{"formula": "(11-20) Ga₂Zn₂Ca₂Ba surface", "sg": "R-3m, #166", "case": "film thickness 4.5 Å", "xc": "PBEsol", "calculated band gap [eV]": 0.00}
{"formula": "Ti2WCu4Al", "sg": "P21/m", "xc": "AM05", "calculated band gap [eV]": 0.00}
{"formula": "Cd₃Sn₂SeTe₄", "sg": "I4/mmm, #139", "xc": "HSE06", "calculated band gap [eV]": 0.00}
{"formula": "HfZrW4", "sg": "F-43m", "xc": "HSE12s", "calculated band gap [eV]": 0.00}
{"formula": "(100) Mn₂ZrB₂ surface", "sg": "I4/mmm, #139", "case": "film thickness 6.7 Å", "xc": "r2SCAN", "calculated band gap [eV]": 0.00}
{"formula": "Fe5Co6Si", "sg": "Immm", "case": "(001) surface, 5.9 Å film", "xc": "HSE06", "calculated band gap [eV]": 0.00}
{"formula": "In5GaAs2Sb4", "sg": "C2", "case": "(100) surface, 6.7 Å film", "xc": "PBEsol", "calculated band gap [eV]": 0.27}
{"formula": "La₄H₃F₉", "sg": "Cm, #8", "xc": "HSE06", "calculated band gap [eV]": 5.95}